DFT results

Q: What does DFT-r2SCAN give for Re migration by the interstitial mechanism in NbC (space group Fm-3m)?
A: The QTAIM (Bader) net atomic charge of Re at the saddle point is 0.50 e, the Re magnetic moment at the saddle point is 0 μB, the defect relaxation volume in the saddle-point configuration is 24.8 Å3, the nearest rhenium-carbon distance at the transition state is 1.94 Å and the nearest rhenium-niobium distance at the transition state is 2.18 Å.

Q: What does HSE06 ΔSCF on r²SCAN+rVV10 geometries give for an O atom (in C12H9Co2O6; bonded to C, and to Si of the surface; O-C 1.23 Å, O-surface Si 1.74 Å) of reacted dicobalt hexacarbonyl tert-butylacetylene (split into C12H9Co2O6 (on N and Si) and H (on N)) on clean β-Si₃N₄(0001) slab (surface concentration Γ = 0.67 nm⁻²) (remark: not checked against measurements; the surface is metastable, as it has a lower form; other products may be lower)?
A: The core-level O 1s binding-energy shift (relative to O bonded to C in gaseous CCTBA) is -0.49 eV.